DFT results

Au2GeSe3 in Cmc21 by r2SCAN meta-GGA (remark: doubtful: it includes the strain energy of another functional's geometry) -> energy relative to the Cc structure -31.95 meV/atom